Calculated properties

We ran r2SCAN meta-GGA on N replacing O, plus added H, near the interface of an amorphous HfO2 layer on amorphous InGa3Zn2O8 (0.6 Å from interface 1 on the amorphous InGa3Zn2O8 side) (remark: one site in one model; includes a wider rearrangement of the stack; an unsure charge correction; the passivant doesn't stay bonded at the defect; not checked against measurements) and found that its H binding energy relative to interstitial H 4.9 Å into a-InGa3Zn2O8, positive if bound, E_F at the VBM of a-InGa3Zn2O8 is 0.56 eV and its E_B, positive when bound, relative to interstitial H 4.9 Å deep in amorphous InGa3Zn2O8, E_F at the centre of the amorphous InGa3Zn2O8 gap is 0.56 eV.
When tantalum-vacancy-assisted migration of tantalum-site tungsten in rocksalt tantalum monocarbide (space group Fm-3m, #225) (path: the lowest for long-range travel) is calculated with r2SCAN meta-GGA (remark: a rival form or path lies close; not checked against measurements), the lowest principal component of the activation elastic dipole tensor, transition state minus the orientation average of the ground state (positive if the crystal expands) is 5.4 eV, the middle principal value of the elastic dipole difference between the transition state and the orientational average of the ground state, positive for expansion is 11.5 eV and the highest principal value of the activation elastic dipole tensor (saddle point minus orientation-averaged ground state, positive for expansion) is 35.6 eV.
We ran optB86b-vdW on r2SCAN geometries on cadmium incorporated on the molybdenum sublattice in AlMo3 (space group Pm-3n, #223) (Δμ_i ≤ 0 and vacancy E_f ≥ 0 as the only bounds on the rich limits, no limits from other compounds) (remark: not checked against measurements) and found that its Cd impurity formation energy in the Mo-rich limit, referenced to bulk Cd is 2.57 eV and its Cd impurity formation energy in the Al-rich limit, referenced to bulk Cd is 2.27 eV.
We ran r2SCAN+rVV10 on polar orthorhombic (Pca21) ZrO2 with N on 1.56% of the anion sites and Cl on 1.56% of the anion sites (stress-free, Zr32O62NCl cell) (remark: not checked against measurements) and found that its lattice constant a is 5.288 Å, its unit-cell dimension along the b axis is 5.080 Å and its c lattice parameter is 5.100 Å.
When vacancy-mediated titanium diffusion in purple gold (space group Fm-3m, #225) (replacing aluminum, with an aluminum-site vacancy as its partner) is calculated with r2SCAN meta-GGA, the Q_Bader(Ti), lowest-energy state is 1.50 e, the magnetic moment of Ti in the lowest-energy state is 0 μB, the relaxation volume in the lowest-energy state is -1.1 Å3, the shortest Ti-Au distance in the lowest-energy state is 2.59 Å and the shortest Ti-Al distance in the lowest-energy state is 2.99 Å.
We ran binary-encounter-Bethe (BEB) theory on Hartree-Fock orbitals with an ωB97M-V threshold on gaseous Te(OiPr)2 (name: diisopropoxotellurium) (remark: not checked against measurements) and found that its electron energy at the ionization cross section maximum is 76 eV.
When interstitial H near the interface of HfO2 on Ge(001) (0.1 Å into the Ge from interface 2, the lower (001) face of Ge against HfO2, bonded to 1 O at charge +1, bonded to 1 O at charge -1) is calculated with HSE06 hybrid DFT (remark: one site in one model; one charge is only metastable; includes a wider rearrangement of the stack; the H stays a proton, with its electrons on the stack's own atoms; its depth differs with its charge; this method missed its lab check), the ε(+1/-1) − E_VBM, a-HfO2 is 3.13 eV and the E_c − E(+1/-1), amorphous HfO2 is 2.42 eV.
When an O atom (bonded to 3 In and 1 Ga; 3.20 Å from the defect) at an O vacancy holding two H (charge +2; as one H on metal and a hydroxyl; the missing O was bonded to 2 In and 1 Ga; nearest metals Ga at 1.8 Å, In at 2.3 Å, In at 2.9 Å, In at 3.7 Å and Ga at 3.7 Å) in amorphous oxide of In and Ga in the atomic ratio 1:1 is calculated with r2SCAN meta-GGA (remark: not checked against measurements; a learned potential made the glass; without the cell's charged background, about 0.2 eV higher per unit of positive charge; with the core hole its sign may differ), the initial-state O 1s binding energy relative to the average for oxygen in the defect-free film is 0.85 eV and the initial-state oxygen 1s core-electron binding energy minus that of the same atom without the defect is 0.23 eV.